DFT results

When monoclinic yttrium scandium selenide YScSe₃ (No. 5) is calculated with r2SCAN+rVV10, the elastic constant (C46) is 4.9 GPa.
We ran r2SCAN+rVV10 on triclinic C₂₀H₂₂B₂N₂O₁₄ (No. 2) and found that its elastic constant (C11) is 23.1 GPa, its elastic constant (C12) is 10.1 GPa, its elastic constant (C13) is 21.1 GPa, its elastic constant (C22) is 34.1 GPa, its elastic constant (C23) is 16.9 GPa and its elastic constant (C33) is 109 GPa.
We ran r2SCAN on orthorhombic ScZr₂FeCu₂Al₃ (No. 38) and found that its elastic constant (C44) is 40.3 GPa, its elastic constant (C55) is 79.7 GPa and its elastic constant (C66) is 85.6 GPa.
When ζ-V₄C₃ is calculated with r2SCAN, the elastic constant (C11) is 554 GPa, the elastic constant (C12) is 138 GPa, the elastic constant (C13) is 138 GPa, the elastic constant (C33) is 521 GPa, the elastic constant (C44) is 124 GPa and the elastic constant (C14) is 26.8 GPa.
When Fe3PdP2 (Pmc21) is calculated with r2SCAN, the elastic constant (C11) is 301 GPa, the elastic constant (C12) is 121 GPa, the elastic constant (C13) is 116 GPa, the elastic constant (C22) is 334 GPa, the elastic constant (C23) is 133 GPa and the elastic constant (C33) is 267 GPa.
We ran r2SCAN on monoclinic KAu(NO₃)₄ (No. 14) and found that its elastic constant (C44) is 3.2 GPa, its elastic constant (C55) is 6.2 GPa, its elastic constant (C66) is 8.4 GPa, its elastic constant (C15) is -1.3 GPa, its elastic constant (C25) is -1.1 GPa and its elastic constant (C35) is 3.2 GPa.
When monoclinic Ca₇TaSi₂N₉ (No. 11) is calculated with r2SCAN, the elastic constant (C44) is 56.2 GPa, the elastic constant (C55) is 78.1 GPa, the elastic constant (C66) is 68.9 GPa, the elastic constant (C15) is -16.1 GPa, the elastic constant (C25) is 8.6 GPa and the elastic constant (C35) is -35.5 GPa.
We ran r2SCAN+U on triclinic magnesium tin vanadium oxide Mg₂SnVO₆ (No. 1) and found that its elastic constant (C45) is 4.9 GPa, its elastic constant (C46) is -2.0 GPa and its elastic constant (C56) is 6.2 GPa.
When Y2CoNiSn4 (Pm) is calculated with r2SCAN, the elastic constant (C46) is 2.1 GPa.
When monoclinic Sc₆SiSe₅ (No. 12) is calculated with r2SCAN, the elastic constant (C11) is 147 GPa, the elastic constant (C12) is 45.0 GPa, the elastic constant (C13) is 56.9 GPa, the elastic constant (C22) is 146 GPa, the elastic constant (C23) is 57.8 GPa and the elastic constant (C33) is 134 GPa.
We ran r2SCAN on tetragonal intermetallic Ba₂Ag₃Zn₄In (No. 115) and found that its elastic constant (C11) is 73.2 GPa, its elastic constant (C12) is 25.3 GPa, its elastic constant (C13) is 46.6 GPa, its elastic constant (C33) is 60.6 GPa, its elastic constant (C44) is 14.5 GPa and its elastic constant (C66) is 4.3 GPa.
When CaZn2MnF8 (I-4) is calculated with r2SCAN+U (remark: elastically unstable), the elastic constant (C16) is 14.7 GPa.
When monoclinic strontium gallium oxide SrGa₂O₄ (No. 14) is calculated with r2SCAN, the elastic constant (C46) is -2.0 GPa.
We ran r2SCAN on monoclinic Na₂In(CO₃)(PO₄) (No. 11) and found that its elastic constant (C46) is 1.4 GPa.
We ran r2SCAN on orthorhombic intermetallic Ti₂Pt₃Al (No. 65) and found that its elastic constant (C11) is 243 GPa, its elastic constant (C12) is 141 GPa, its elastic constant (C13) is 195 GPa, its elastic constant (C22) is 245 GPa, its elastic constant (C23) is 194 GPa and its elastic constant (C33) is 274 GPa.
We ran r2SCAN on B2 YIn (No. 221) and found that its elastic constant (C11) is 70.6 GPa, its elastic constant (C12) is 56.8 GPa and its elastic constant (C44) is 49.1 GPa.